DFT results

formula	case	method	remark	result
(N_O + H) near the a-SiO2/a-InGaZnO4 interface (model 2)	distance from interface 1 into the amorphous SiO2: 1.8 Å	hybrid DFT (HSE06)	one site in one model; the passivant doesn't stay bonded at the defect	net magnetic moment (spin only) in charge state +4 0.00 μB
As_In near the HfO2/In-terminated InAs(001) interface	0.1 Å into the amorphous HfO2 from interface 2, the lower cation-terminated (001) face of InAs against HfO2, at a site bonded to 2 As + 3 O	hybrid DFT (HSE06)	one site in one model	net magnetic moment (spin only) in charge state 0 0.00 μB; distance from the As atom to its nearest bonded neighbor, O, in the 0 charge state 1.796 angstrom; IAO charge on the arsenic atom (q = 0) 1.01 e
an O vacancy with added 2 F near the interface of SiO2 on Si0.5Ge0.5(001) strained to Si	0.3 Å into the Si0.5Ge0.5 from interface 1	hybrid DFT (HSE06)	one site in one model	net magnetic moment (spin only) in charge state +1 1 μB; maximum Hirshfeld spin moment on a single atom (Ge), charge state +1 0.50 μB
O vacancy near the interface in Hf0.5Zr0.5O2/SiO2/Si(001)	first SiO2/a-Hf0.5Zr0.5O2 interface (no. 2), 1.7 Å inside the Hf0.5Zr0.5O2, site coordination 3 Hf	hybrid DFT (HSE06)	one site in one model	net magnetic moment (spin only) in charge state 0 0.00 μB; shortest distance between Hf atoms on opposite sides of the vacancy, charge state 0 3.15 angstrom
near-interfacial V_O defect containing 2 added F atoms, a-HfO2 on a-SiO2	distance from interface 1 into the amorphous HfO2: 5.5 Å	hybrid DFT (HSE06)	one site in one model	net magnetic moment (spin only) in charge state 0 0.00 μB
interstitial H atom close to the interface between SiO2 and 4H-SiC(11-20)	amorphous SiO2 layer, 2.2 Å away from interface 1, bonded to 1 oxygen atom(s) when the charge is +1 and 1 when it is -1	hybrid DFT (HSE06)	one site in one model; the H stays a proton, with its electrons on the stack's own atoms; its depth differs with its charge	net magnetic moment (spin only) in charge state -1 0.00 μB; distance from the H atom to its nearest bonded neighbor, O, in the -1 charge state 0.977 angstrom; IAO charge on the hydrogen atom (q = -1) 0.39 e
As-vacancy defect near the interface of pseudomorphically strained Al0.25Ga0.75As on GaAs(001)	depth 9.2 Å in GaAs from interface 1, 4 Ga nearest neighbours	hybrid DFT (HSE06)	one site in one model	net magnetic moment (spin only) in charge state 0 1 μB; shortest distance between Ga atoms on opposite sides of the vacancy, charge state 0 2.90 angstrom; maximum Hirshfeld spin moment on a single atom (Ga), charge state 0 0.30 μB
a Si dangling bond (backed by one Ge, one O and one Si) with added SH near the interface of HfO2/SiO2 on Si0.5Ge0.5(001) strained to Si	0.6 Å into the Si0.5Ge0.5 from interface 1, the upper (001) face of Si0.5Ge0.5 against SiO2	hybrid DFT (HSE06)	one site in one model	net magnetic moment (spin only) in charge state 0 0.00 μB
interstitial H near the interface of amorphous Al2O3 on SnO(001)	host a-Al2O3, depth from interface 2: 4.9 Å, bonded neighbors: 1 O at q = +1, 2 Al at q = -1	HSE06+D3(BJ)	one site in one model	net magnetic moment (spin only) in charge state 0 1 μB; IAO charge on the hydrogen atom (q = 0) 0.07 e; maximum Hirshfeld spin moment on a single atom (H), charge state 0 0.66 μB
Al-vacancy defect near the interface of pseudomorphically strained Al0.5Ga0.5N on GaN(0001)	d = 4.1 Å from interface 1 into Al0.5Ga0.5N, the Ga face (0001) of GaN against Al0.5Ga0.5N, 4-fold N coordination	hybrid DFT (HSE06)	one site in one model; the defect moves or rebonds away from this site	net magnetic moment (spin only) in charge state +3 0.00 μB; shortest distance between N atoms on opposite sides of the vacancy, charge state +3 1.26 angstrom
In-vacancy defect near the interface of pseudomorphically strained In0.5Ga0.5As on InP(001)	0.8 Å into InP from interface 1, local environment 2 As + 2 P	hybrid DFT (HSE06)	one site in one model; the defect moves or rebonds away from this site	net magnetic moment (spin only) in charge state +1 0.00 μB; shortest distance between P atoms on opposite sides of the vacancy, charge state +1 2.25 angstrom
O interstitial defect near the Al2O3–GaN(0001) interface	0.0 Å into the GaN from interface 2, the N face, (000-1), of GaN against Al2O3, bonded to 3 Ga at charge +2, bonded to 3 Al at charge -2	hybrid DFT (HSE06)	one site in one model	net magnetic moment (spin only) in charge state -1 1 μB; distance from the O atom to its nearest bonded neighbor, Al, in the -1 charge state 1.791 angstrom; IAO charge on the oxygen atom (q = -1) -0.88 e; maximum Hirshfeld spin moment on a single atom (N), charge state -1 0.72 μB
Ga dangling bond (backed by three N) with added SH near the interface of Al2SiO5 on GaN(0001)	0.8 Å into the GaN from its (0001) gallium-face interface with Al2SiO5 (interface 1)	hybrid DFT (HSE06)	one site in one model; the passivant also bonds to other atoms; its depth differs with its charge	net magnetic moment (spin only) in charge state +2 0.00 μB
As-vacancy defect near the interface of pseudomorphically strained In0.5Ga0.5P on GaAs(001)	depth 7.7 Å in GaAs from interface 1, 4 Ga nearest neighbours	hybrid DFT (HSE06)	one site in one model; the defect moves or rebonds away from this site	net magnetic moment (spin only) in charge state -2 1 μB; shortest distance between Ga atoms on opposite sides of the vacancy, charge state -2 2.47 angstrom; maximum Hirshfeld spin moment on a single atom (Ga), charge state -2 0.19 μB
missing O atom near the interface of a HfO2 film on GaN(0001)	amorphous HfO2 on GaN(000-1) (N face), interface no. 2, 1.9 Å from the interface into the HfO2, site with 2 Hf nearest neighbours	hybrid DFT (HSE06)	one site in one model	net magnetic moment (spin only) in charge state -1 1 μB; shortest distance between Hf atoms on opposite sides of the vacancy, charge state -1 2.96 angstrom; maximum Hirshfeld spin moment on a single atom (Hf), charge state -1 0.38 μB
interstitial H near the interface of HfSiO4 on Si(001)	0.2 Å into the amorphous HfSiO4 from interface 1, the upper (001) face of Si against HfSiO4, bonded to 1 Si at charge +1, bonded to 1 Si at charge -1	hybrid DFT (HSE06)	one site in one model; its depth differs with its charge	net magnetic moment (spin only) in charge state -1 0.00 μB; distance from the H atom to its nearest bonded neighbor, Si, in the -1 charge state 1.507 angstrom; IAO charge on the hydrogen atom (q = -1) -0.18 e